Task: estimate the transition-state theory on r²SCAN+rVV10 result for one H2O molecule in bond-switch-generated a-SiO2 of normal density (at one cell's bottleneck, in a ring of 7 Si and 7 O atoms, centred 2.37 Å from the nearest atom of the undisturbed glass, closest contact H to O 1.72 Å) (remark: not checked against measurements; the glass is a bond-switching model; uncertain by an order of magnitude or more; a real film may be far more permeable).
Answer: cell-specific log10 permeability (mol/(m s Pa), dilute gas, T = 200 °C) -17.3, cell-specific log10 permeability (mol/(m s Pa), dilute gas, T = 400 °C) -16.7 and cell-specific log10 permeability (mol/(m s Pa), dilute gas, T = 900 °C) -15.9